DFT results

Q: What does DFT-r2SCAN give for GaIr4La2Sb3 in #115?
A: The shear modulus μ is 49.1 GPa, the elastic modulus is 132 GPa, the Poisson's ratio ν is 0.35, the calculated density is 11.7 g/cc, the B is 146 GPa and the universal anisotropy is 0.13.

Q: What does r2SCAN+rVV10 give for C12H11IO4 in #2?
A: The calculated min. direct gap (incl. SOC) is 2.67 eV.

Task: estimate the DFT-r2SCAN result for IrCuAsO6 in #163.
Answer: V/N 10.3 Å³/atom

Q: What does DFT-r2SCAN give for In3Zn5La2 in #72?
A: The E_f is -0.46 eV per atom.

Q: What does DFT-r2SCAN give for InPdNiY in #216?
A: The average Bader charge of Y is 1.66 e, the average Bader charge of Ni is -0.69 e, the average Bader charge of Pd is -1.05 e and the average Bader charge of In is 0.08 e.

Q: What does r2SCAN+SOC give for Ca2YNbO6 in C2/m?
A: The SOC-induced valence-band spin splitting is 0.00 meV, the valence-band spin-splitting coefficient α is 0.00 eV Å, the CB spin splitting is 0.00 meV and the conduction band spin splitting parameter α_c is 0.00 eV Å.

Q: What does DFT-r2SCAN give for Sc4AuCSb in Cmcm?
A: The CIE 1976 lightness is 72, the CIELAB a* (+ red, − green) is -4, the colour coordinate b* is 1 and the metric chroma C*_ab is 4.

Q: What does DFT-r2SCAN give for Ni2LaSrP2 in #164?
A: The bandwidth of hyperbolic dispersion is 0.28 eV and the mean ε2 over 800–2500 nm (interband only, no Drude term) is 17.